Task: estimate the HSE06 hybrid DFT result for CoFeRh4S8 (F-43m, cubic).
Answer: calculated least direct gap 1.57 eV

Task: estimate the r2SCAN+rVV10 result for C14H18I2N2 (P21/c, monoclinic).
Answer: electrons per atom (filled shells, I 5p) 5.8 and band centre from the valence band top (filled shells, I 5p) -0.14 eV

Q: What does HSE06 hybrid DFT give for ZrP2Se6 (R3, rhombohedral)?
A: The calculated band gap is 2.26 eV.

Q: What does r2SCAN+rVV10 give for NaSbTeSe (R3m)?
A: The hole mass (in the ab plane) is 0.54 m_e and the hole mass (along c) is 1.7 m_e.

Q: What does r2SCAN meta-GGA give for ordered Zr0.6Ti0.4 (C2/c, monoclinic)?
A: The absorption of a small sphere in water (400 to 700 nm) is 12 μm²/μm³ and the absorption of a small sphere in water (700 to 1350 nm) is 3.7 μm²/μm³.

Task: estimate the r2SCAN meta-GGA result for orthorhombic bismuth vanadate.
Answer: electrons per atom (filled shells, Bi 6s) 1.8, band centre from the valence band top (filled shells, Bi 6s) -7.87 eV, electrons per atom (filled shells, Bi 6p) 1.1, band centre from the valence band top (filled shells, Bi 6p) -3.95 eV, electrons per atom (filled shells, V 3d) 2.9 and band centre from the valence band top (filled shells, V 3d) -3.35 eV

Task: estimate the r2SCAN meta-GGA result for Ho2Pd2Pb (P4/mbm, tetragonal).
Answer: width of hyperbolic range 0.00 eV and mean interband ε2 from 800 to 2500 nm 35

Q: What does r2SCAN meta-GGA give for La2RhAu (R-3m)?
A: The mean Bader charge (La) is 1.43 e, the mean Bader charge (Rh) is -1.63 e and the mean Bader charge (Au) is -1.22 e.

Q: What does r2SCAN+U give for vanadium dioxide (P4/ncc, tetragonal)?
A: The mean Bader charge (V) is 2.18 e and the mean Bader charge (O) is -1.09 e.

Task: estimate the r2SCAN+rVV10 result for α-MgCl2 (R-3m).
Answer: nearest neighbours (Mg–Cl) 2.50 Å

Task: estimate the r2SCAN+U result for MgVF5 (P21/c, monoclinic).
Answer: energy above hull 44 meV/atom and density 3.34 g/cm³

Task: estimate the r2SCAN+rVV10 shifted to the HSE06 gap result for Ag3PTe4 (Pmn21).
Answer: refractive index at 589 nm (along a) 3.58, refractive index at 589 nm (along b) 3.19 and refractive index at 589 nm (along c) 3.08

Task: estimate the r2SCAN meta-GGA result for MgAgAu (Cmcm, orthorhombic) (remark: metallic, and in good metals electrons carry most of the heat).
Answer: bulk over shear modulus 3.09, longitudinal sound speed 3.65 km/s, transverse sound speed 1.74 km/s, mean sound speed 1.95 km/s, Debye temperature 225 K and minimum lattice thermal conductivity 0.59 W/(m K)

Q: What does r2SCAN meta-GGA give for low-temperature phase manganese bismuth (P63/mmc, hexagonal)?
A: The shear modulus is 26.1 GPa, the Young's modulus is 66.5 GPa, the Poisson ratio is 0.28, the density is 9.01 g/cm³, the hydrostatic bulk modulus is 47.8 GPa and the universal anisotropy index is 0.68.
When it is measured, the density is 8.8 g/cm³ (hexagonal).

Task: estimate the r2SCAN+rVV10 result for La4GeTe3 (Cmmm, orthorhombic).
Answer: interband ε2 (3 eV) 5.3 and interband ε2 (5 eV) 9.2

Q: What does r2SCAN meta-GGA give for La6Au2Al (Immm)?
A: The mean Bader basin volume (La) is 30.3 Å³, the mean Bader basin volume (Au) is 32.8 Å³ and the mean Bader basin volume (Al) is 38.7 Å³.